r²SCAN run on Ga2Pt5La (Immm, No. 71) finished: occupation n_4s per Ga atom = 1.2, Ga 4s-band center vs. EF (occupied states) = -7.33 eV, occupation n_4p per Ga atom = 2.2, Ga 4p-band center vs. EF (occupied states) = -4.14 eV
r²SCAN run on K2Be(SO4)2·2H2O (P2_1/c, No. 14) finished: occupation n_3p per K atom = 6.0, centroid of the occupied K 3p PDOS (E_VBM = 0) = -10.89 eV, occupation n_1s per H atom = 0.4, centroid of the occupied H 1s PDOS (E_VBM = 0) = -7.51 eV, occupation n_3p per S atom = 1.2, centroid of the occupied S 3p PDOS (E_VBM = 0) = -5.94 eV
r²SCAN run on Li2SbCO7P (P2_1/m, No. 11) finished: occupation n_3p per P atom = 1.1, centroid of the occupied P 3p PDOS (E_VBM = 0) = -5.72 eV, occupation n_2p per O atom = 4.9, centroid of the occupied O 2p PDOS (E_VBM = 0) = -3.66 eV
r2SCAN+U+rVV10 run on MnRb2Br4 (I4/mmm, No. 139) finished: occupation n_4p per Rb atom = 6.0, centroid of the occupied Rb 4p PDOS (E_VBM = 0) = -9.53 eV, occupation n_3d per Mn atom = 5.2, centroid of the occupied Mn 3d PDOS (E_VBM = 0) = -3.00 eV, occupation n_4p per Br atom = 5.7, centroid of the occupied Br 4p PDOS (E_VBM = 0) = -1.48 eV